At the PBEsol ΔSCF on r²SCAN+rVV10 geometries level, a surface O atom (bonded to H and Ga, and to Al of the adsorbate; donating an H bond to O; 0.1 Å above the adsorbate-free surface's top heavy atom) beside intact adsorbed AlMe3 on amorphous InGaZnO4 with 6.9 OH per nm² (coverage 0.86 per nm²) (remark: its lab check passed, but had no case like this; one small patch, and a learned potential made the glass; the surface is metastable, as it has a lower form; at best metastable, as a reacted form is lower) shows an O 1s BE (vs. E_vac of the adsorbate-free surface, one-point calibration to experiment) of 537.11 eV and a ΔE_B(O 1s) relative to the substrate line of 2.46 eV. At the r²SCAN+rVV10 level, the reaction Ge2H6(g) → GeH3* + GeH3* (dissociative adsorption) at the two atoms of one dimer (bare Ge and bare Ge) on Cl-terminated Ge(001)-(2×1) except at the reaction site (2.56 nm² surface cell) shows a zero-point energy correction to the activation energy from the adsorbed state of -0.06 eV, a difference in zero-point energy between the transition state and the separated reactants of -0.05 eV, a ZPE contribution to the adsorption energy of the precursor state before reaction of 0.00 eV and a ZPE(product) − ZPE(separated reactants) of 0.05 eV. At the r²SCAN ΔSCF on r²SCAN+rVV10 geometries level, a C atom (in C12H10Mo; bonded to H and 2 C, and to Ru of the surface) of reacted Mo(C6H6)2 (split into C12H10Mo (on Ru) and 2 × H (on Ru)) on clean Ru(0001) (surface coverage 0.99 nm⁻²) (remark: not checked against measurements; other products may be lower) shows a core-level C 1s binding-energy shift (relative to C bonded to H, 2 C and Mo in gaseous Mo(C6H6)2, after adding the adsorbate-free surface's work function) of -0.57 eV, an initial-state part of the C 1s shift (relative to C bonded to H, 2 C and Mo in gaseous Mo(C6H6)2, after adding the adsorbate-free surface's work function) of 1.92 eV and a final-state (screening) part of the C 1s shift (relative to C bonded to H, 2 C and Mo in gaseous Mo(C6H6)2, after adding the adsorbate-free surface's work function) of -2.49 eV. At the RPBE//rev-vdW-DF2 level, AlH(CH3) adsorbed on the Al-terminated θ-CuAl2(001) surface (remark: the same calculation in rev-vdW-DF2 missed its lab check) shows a formation energy from bulk Al and gaseous CH4 of 0.23 eV. At the transition-state theory on optB88-vdW//r²SCAN+rVV10 level, HfCl4 adsorbed on a full inhibitor layer of butylphosphonic acid (bound by BuPO3H2 → PC4H10O3* + ½ H2; 5.4 per nm²), less one molecule per cell, on bare W(110) (1.48 nm² cell) (remark: not checked against measurements; the adsorbed precursor has a lower state, perhaps behind a barrier; the reference layer relaxed to a lower form; with estimated vibrations) shows an Arrhenius activation energy of molecular desorption at 250 °C of 0.53 eV, a log10 of the rate constant for non-dissociative desorption in s⁻¹ at 150 °C of 10.1, a log10 of the rate constant for non-dissociative desorption in s⁻¹ at 250 °C of 11.3 and a log10 of the rate constant for non-dissociative desorption in s⁻¹ at 350 °C of 12.2. According to PBEsol in Quantum ESPRESSO on r²SCAN+rVV10 geometries, a wurtzite Al0.67Sc0.33N(0001) film sandwiched between two Al(111) electrodes under short-circuit boundary conditions (8 cation layers thick, ordered alloy with minority cations in zigzag chains, fcc Al strained to match the film, abrupt interfaces, single domain) (remark: the same calculation in HSE06 missed its lab check; an electrode reconstructed) has a φ_Bn at the interface where P points from the electrode into the film of 0.75 eV, a φ_Bn at the interface where P points from the film into the electrode of 0.88 eV, a hole Schottky barrier height with polarization pointing away from the interface of 2.12 eV and a Φ_p (P pointing toward the interface) of 1.99 eV. At the RPBE//r²SCAN+rVV10 level, the reaction O-H* + MoO2Cl2 → O-MoO2Cl* + HCl (first ligand exchange) on amorphous HfO2 with 6.7 OH/nm² (1.19 nm² surface cell) (remark: r2SCAN+rVV10 missed its lab check on barriers; one patch of a glass that a learned potential made; the saddle may be that of another motion) shows an activation barrier from the adsorbed state of 0.20 eV and a transition-state energy relative to the separated reactants of 0.14 eV. At the r²SCAN molecular dynamics level, one impact of a neutral 50 eV Ar atom on SiO2 (amorphous, 1.4 free OH/nm²) (incident at 30° from the normal, on a line that passes 1.84 Å from O 1.0 Å below the top and 1.53 Å from O 2.8 Å below the top, slab at 0 K, depths below the host's highest atom, negative above it) (remark: one trajectory, not a mean; a learned potential made the glass) shows an E_k(slab) after 0.8 fs of 0.00 eV, an E_k(slab) after 5 fs of 0.00 eV, an E_k(slab) after 9.2 fs of 0.01 eV, an E_k(slab) after 13.4 fs of 0.13 eV, an E_k(slab) after 17.7 fs of 0.65 eV and an E_k(slab) after 22.1 fs of 1.03 eV. At the harmonic transition-state theory on RPBE//rev-vdW-DF2 level, SiF(ads) + H(ads) → HF(ads) + Si(ads) on Co/Si-terminated CoSi(100) shows a log10 of the forward rate constant in site⁻¹ s⁻¹ at 200 °C and unit coverages of -2.7, a log10 of the forward rate constant in site⁻¹ s⁻¹ at 300 °C and unit coverages of 0.1, a log10 of the forward rate constant in site⁻¹ s⁻¹ at 400 °C and unit coverages of 2.1 and a log10 of the site-normalized backward rate constant in s⁻¹ at unit coverages, 300 °C of 8.7. At the HISS level, oxygen vacancy in amorphous In–Ga–O (In:Ga = 1:1) (structure 2, 180 atoms per cell, E_F = E_C, μ = ½E(O2)) (remark: a learned potential made the glass; not checked against measurements; corrected for the glass's own relaxation) shows a site-minimum formation energy, charge +2 of 3.61 eV. According to ωB97M-V/SMD//B3LYP-D4, the aqueous SiH(SiH3)2-H + OH⁻ reaction (Si-H cleavage, Si cluster model) (1 further explicit water, etchant at 1 mol/L, associative path) (remark: this method missed its lab check; with so few waters the separated reactants lie too high, so the etchant seems too reactive) has a Gibbs energy of activation at 25 °C taken as the largest increase from the reactants or any preceding minimum of 41.1 kJ/mol, a log₁₀(k_TST/s⁻¹) per bond (25 °C, [etchant] = 1 M) of 5.6 and a dilute-limit log k at 25 °C (k = second-order Eyring rate constant per bond in M⁻¹ s⁻¹) of 5.6. At the r²SCAN level, the hop of a host Si atom into an adjacent Si vacancy in RhSi (space group P2_13, cubic) (jump vector (0.18, 0.32, 0.5) in fractional coordinates, jump length 2.9 Å) (remark: not checked against measurements) shows a migration energy E_m of 0.68 eV.